ScTi2Al3 (space group Imma) by r2SCAN => plasma frequency 3.07 eV, rms Fermi velocity 3.33 ×10⁵ m/s, resistivity times mean free path 19.4 ×10⁻¹⁶ Ω m², lowest plasma frequency 2.50 eV, highest plasma frequency 3.64 eV, resistivity times mean free path along best axis 13.8 ×10⁻¹⁶ Ω m²
PtIrS4 (space group C2/m) by r²SCAN+rVV10 => plasma frequency 3.39 eV, rms Fermi velocity 4.71 ×10⁵ m/s, resistivity times mean free path 21.2 ×10⁻¹⁶ Ω m², lowest plasma frequency 2.56 eV, highest plasma frequency 3.80 eV, resistivity times mean free path along best axis 16.8 ×10⁻¹⁶ Ω m²